DFT results

Q: What does r2SCAN+rVV10 give for Ba2ICl3 in Cm (remark: doubtful: the result may have an error that comes from the set-up or the analysis)?
A: The average distance from the Ba site to the atoms in its nearest-neighbour shell is 3.162 angstrom.